Q: What does HSE12s give for SrHg2Al2 (space group I4/mmm)?
A: The frequency of the lowest Γ-point optical mode (negative values denote imaginary frequencies) is 52.32 1/cm.

Task: estimate the WC result for TiMoNbIr (space group F-43m).
Answer: average DOS within approximately ±0.2 eV of the Fermi level 0.655 states/eV per atom and avg. Fermi velocity v_F 2.986 10⁵ m/s

Task: estimate the DFT (PBEsol) result for MoNiGa (space group I4mm) (constrained to the TaNiGa lattice).
Answer: average DOS within approximately ±0.2 eV of the Fermi level 0.668 states/eV per atom, avg. Fermi velocity v_F 3.536 10⁵ m/s, polarization-averaged intraband plasma energy 4.607 eV, in-plane Drude plasma frequency 4.997 eV, ω_p ∥ c 3.704 eV and direction-averaged resistivity scaling figure of merit (ρ_0λ) 10.22 10⁻¹⁶ Ω m²

Task: estimate the GW (G0W0 from HSE06) result for gamma-Ge3N4 (+2% [001] uniaxial strain, lateral dimensions fixed).
Answer: theoretical minimum direct band gap 3.454 eV

Task: estimate the r²SCAN+D3(BJ) result for ordered Ba0.2Ca0.8O (space group C2/m).
Answer: orientationally averaged effective hole mass (harmonic average) 1.071 m_e

Q: What does vdW-DF3-opt1 give for CuC2N3 (space group Cmcm) (-2% isotropic strain within the (001) plane) (remark: doubtful: it relaxed to a cell whose proportions differ from the given one's by over 8%)?
A: The average volume per atom is 12.2 Å³ per atom.

Q: What does MACE-MPA-0 (machine-learned potential) give for RuCoNiAl3 (space group P4mm)?
A: The frequency of the lowest Γ-point optical mode (negative values denote imaginary frequencies) is 123.4 1/cm.

Q: What does SCAN give for SrNiAuAg (space group R3m)?
A: The average DOS within approximately ±0.2 eV of the Fermi level is 0.504 states/eV per atom and the avg. Fermi velocity v_F is 5.445 10⁵ m/s.

Q: What does MACE-MPA-0 (machine-learned potential) give for ZrMoNbN3 (space group P3m1)?
A: The frequency of the lowest Γ-point optical mode (negative values denote imaginary frequencies) is 69.18 1/cm.

Task: estimate the vdW-DF3-opt2 result for TiNbGaAl (space group Pmmm).
Answer: frequency of the lowest Γ-point optical mode (negative values denote imaginary frequencies) 165.9 1/cm

Task: estimate the hybrid DFT (HSE06) result for SnPbGe2Si8 (space group P1).
Answer: average volume per atom 22.9 Å³ per atom

Task: estimate the PET-OMat-S (machine-learned potential) result for Pd2B (space group C2/m).
Answer: formation energy -0.18 eV per atom

Q: What does PBEsol+SOC give for EuMg2Ag (space group Cmcm)?
A: The net magnetic moment μ is 1.75 μB/atom.

Task: estimate the r²SCAN+D4 result for K2S (space group Pnma).
Answer: frequency of the lowest Γ-point optical mode (negative values denote imaginary frequencies) 45.18 1/cm, mean electronic dielectric constant ε_∞ 3.192 and n_avg (long-wavelength limit, mean over directions) 1.786

Task: estimate the hybrid DFT (HSE06) result for ordered W0.5Mo0.5 (space group P21/m) (remark: doubtful: it includes the strain energy of another functional's geometry).
Answer: ΔE relative to Cmmm 9.70 meV per atom

Q: What does LAK give for Mn3Co (space group Pm-3m) (remark: doubtful)?
A: The avg. Fermi velocity v_F is 3.055 10⁵ m/s.